underdense amorphous InGaZnO4 of density 5.24 g/cm³, Zn atom (bonded to 5 O; 3.54 Å from the defect) at interstitial H (charge -1; as H on metal; nearest metals Zn at 1.6 Å, Zn at 1.7 Å, Ga at 2.7 Å, Zn at 3.1 Å and In at 3.1 Å) by DFT-r2SCAN (remark: not checked against measurements; a learned potential made the glass; usually not the lowest form at this charge; without the cell's charged background, about 0.2 eV higher per unit of positive charge; with the core hole its sign may differ) → Zn 1s binding energy shift in the initial-state approximation, relative to the Zn mean in the pristine film -0.30 eV, initial-state Zn 1s core-level shift (CLS) from the same atom's binding energy in the pristine structure 0.09 eV